{"formula": "MgSiBi2", "sg": "P4/mmm", "xc": "MS-B86bl", "density of states within about 0.2 eV of the Fermi level [states/eV per atom]": 0.527, "mean Fermi velocity [10⁵ m/s]": 9.001}
{"formula": "FeCo2Ge", "sg": "P4/mmm", "case": "+1.6% biaxial strain in the (001) plane", "xc": "PBEsol+SOC", "density of states within about 0.2 eV of the Fermi level [states/eV per atom]": 0.712, "largest spin moment on one atom [μB]": 2.743, "largest orbital moment on one atom, in size [μB]": 0.069}
{"formula": "MnNiSn4", "sg": "P4/mmm", "xc": "SCAN", "remark": "not the ground state", "density of states within about 0.2 eV of the Fermi level [states/eV per atom]": 0.400, "spin polarisation near the Fermi level [%]": 4.71, "largest spin moment on one atom [μB]": 3.735}
{"formula": "Mg3Pt2In2", "sg": "R-3m", "xc": "PBEsol", "density of states within about 0.2 eV of the Fermi level [states/eV per atom]": 0.289, "shear modulus (Hill average) [GPa]": 27.17, "Young's modulus (Hill average) [GPa]": 74.46, "elastic constant C11 [GPa]": 163.6, "elastic constant C12 [GPa]": 127.7, "elastic constant C13 [GPa]": 38.62}
{"formula": "Co2Pt3Ni2", "sg": "I4mm", "xc": "r²SCAN", "density of states within about 0.2 eV of the Fermi level [states/eV per atom]": 0.953, "spin polarisation near the Fermi level [%]": -64.99, "largest spin moment on one atom [μB]": 2.134}
{"formula": "CaAg2Al", "sg": "P63/mmc", "xc": "LDA", "density of states within about 0.2 eV of the Fermi level [states/eV per atom]": 0.412}
{"formula": "CrMg6", "sg": "Fm-3m", "xc": "revTPSS", "remark": "not the ground state", "density of states within about 0.2 eV of the Fermi level [states/eV per atom]": 0.481, "largest spin moment on one atom [μB]": 3.647}
{"formula": "Y2Zr2Rh3", "sg": "R-3m", "xc": "PBEsol", "density of states within about 0.2 eV of the Fermi level [states/eV per atom]": 0.688}
{"formula": "CdHgZnTe3", "sg": "I4mm", "case": "at 1 GPa", "xc": "BEEF-vdW", "density of states within about 0.2 eV of the Fermi level [states/eV per atom]": 0.541}
{"formula": "LiMgLa2Co2Si4", "sg": "C222", "xc": "HSEsol", "remark": "doubtful", "density of states within about 0.2 eV of the Fermi level [states/eV per atom]": 0.231, "spin polarisation near the Fermi level [%]": -4.78}
{"formula": "Co4Fe3Ni", "sg": "P-4m2", "case": "at 12 GPa", "xc": "MS-PBEl", "density of states within about 0.2 eV of the Fermi level [states/eV per atom]": 0.662, "spin polarisation near the Fermi level [%]": -57.95, "largest spin moment on one atom [μB]": 2.668}
{"formula": "MoNbV2C3", "sg": "R3m", "xc": "HSE06", "density of states within about 0.2 eV of the Fermi level [states/eV per atom]": 0.403}
{"formula": "Sr2Zn3Cd5", "sg": "P-4m2", "xc": "r²SCAN", "density of states within about 0.2 eV of the Fermi level [states/eV per atom]": 0.515}
{"formula": "TiRh7", "sg": "Fm-3m", "case": "-2% biaxial strain in the (110) plane", "xc": "WC", "remark": "doubtful: the k-mesh, or the interpolation on it, may be too coarse", "density of states within about 0.2 eV of the Fermi level [states/eV per atom]": 0.862}
{"formula": "Co2Pt2PdMn2Ni", "sg": "C2/m", "xc": "N12", "density of states within about 0.2 eV of the Fermi level [states/eV per atom]": 1.181, "spin polarisation near the Fermi level [%]": -40.88, "largest spin moment on one atom [μB]": 3.392}
{"formula": "Ni2CoGe", "sg": "F-43m", "xc": "LDA", "density of states within about 0.2 eV of the Fermi level [states/eV per atom]": 1.050, "mean Fermi velocity [10⁵ m/s]": 2.097}